Q: What does HSE06 give for Cd₂Mg₃Se₅ (I4̄m2)?
A: The cell volume per atom is 27.4 Å^3/atom.

Q: What does r2SCAN give for Cs2Sr2PBi (P4mm) (+1.5% biaxial strain in the (100) plane)?
A: The c is 8.785 Å, the D_calc is 4.127 g/cm3, the mean nearest-neighbour (NN) spacing is 3.397 Å, the shortest Cs–neighbor distance in the first coordination shell is 3.790 Å, the longest Cs–X distance (X = first-shell neighbor) is 4.862 Å and the strain perpendicular to the (100) plane is -0.668 %.